{"compound": "Mn diffusion along the Σ11 [11̄0] symmetric tilt boundary with a (113) boundary plane in fcc Rh", "method": "RPBE", "remark": "the same calculation in r2SCAN missed its lab check", "ΔE_seg (reference: most stable solute site in bulk Rh, negative = segregation favored) [eV]": -0.06}